First-principles data

Hf5MoFe4 (P4/mmm); r2SCAN + SOC; magnetic anisotropy constant 0.87 MJ/m³; magnetic anisotropy energy 0.22 meV per magnetic atom
BaTaNbS₆ (No. 143); r2SCAN+rVV10; rms displacement along one axis at 0 K (Ba) 0.047 Å; rms displacement along one axis at 0 K (Ta) 0.038 Å; rms displacement along one axis at 0 K (Nb) 0.042 Å; rms displacement along one axis at 0 K (S) 0.057 Å
Sn2Sb2Te4S (P-3m1), electrons; r2SCAN + SOC (remark: The undoped crystal's own electrons and holes change the coefficient by 10 μV/K or more up to 10¹⁸ per cm³ at 300 K, up to 10¹⁹ at 600 K and up to 10²⁰ at 900 K, and the second set's often at heavier doping and lower temperature too. Those values, of which some even have their sign reversed, hang on the gap, and on giving electrons and holes the same relaxation time. r2SCAN usually makes a gap too narrow. HSE06 gives these bands a gap of 0.11 eV); Seebeck coefficient at 600 K (doping 1e+21 per cm³) -88 μV/K
KLiBiF₆ (No. 163); r2SCAN shifted to the HSE06 gap; birefringence at long wavelengths 0.125; birefringence at 589 nm 0.142; onset of direct absorption at 1 per μm 1.60 eV
Fr₂RbZnF₆ (No. 225); HSE; theoretical band gap 0.85 eV
K₃NpSb₃Se₈ (No. 166); r2SCAN+rVV10; formation energy -0.96 eV per atom
GdO(NO3) (Aem2); r2SCAN + SOC; magnetic anisotropy constant 0.0076 MJ/m³; magnetic anisotropy energy 0.0035 meV per magnetic atom
Sr₂RhAuIn₄ (No. 38); r²SCAN; field gradient's asymmetry (Rh) 0.29; field gradient Vzz (Au) 12.5 ×10²¹ V/m²; field gradient's asymmetry (Au) 0.58; quadrupole coupling size (Au) 165 MHz; highest NQR line (Au) 86.9 MHz
CaAg₆F₁₂ (No. 2); r²SCAN; hole mass (at 14° from b) 4.9 m_e; hole mass (at 18° from the normal to the bc plane) 18 m_e; hole mass (at 3° from the normal to the ab plane) 46 m_e
PtRhTe2 (R3m); r2SCAN+rVV10; field gradient Vzz (Pt) 4.18 ×10²¹ V/m²; field gradient's asymmetry (Pt) 0.00
RhPt₆Au (No. 12), 197Au Mössbauer spectrum; r²SCAN; quadrupole splitting (Au) 0.10 mm/s; field gradient Vzz (Au) 0.83 ×10²¹ V/m²; field gradient's asymmetry (Au) 0.73
Sr₆SnO₈ (No. 225), Mn_Sn defect, in the growth that favours it most; r2SCAN with HSE06 band edges (remark: further charges may be stable); formation energy with Fermi level in mid gap 1.09 eV
Ba₂Pt₄AgSn₃ (No. 115); r²SCAN; field gradient's asymmetry (Ba) 0.17
PtSiSb (No. 61); r2SCAN + SOC (remark: The undoped crystal's own electrons and holes change the coefficient by 10 μV/K or more up to 10¹⁸ per cm³ at 300 K, up to 10¹⁹ at 600 K and up to 10²⁰ at 900 K, and the second set's often at heavier doping and lower temperature too. Those values hang on the gap, and on giving electrons and holes the same relaxation time. HSE06 gives these bands a gap of 0.40 eV); undoped Seebeck coefficient with scattering by density of states (900 K) 4 μV/K
RhIrBi₆ (No. 2), 193Ir Mössbauer spectrum; r2SCAN+rVV10; quadrupole splitting (Ir) -1.54 mm/s; field gradient Vzz (Ir) -9.56 ×10²¹ V/m²; field gradient's asymmetry (Ir) 0.54
MoSeS on Bi2Te3; r2SCAN+rVV10 with HSE06 band edges; electron barrier from the lower sheet into the upper 0.834 eV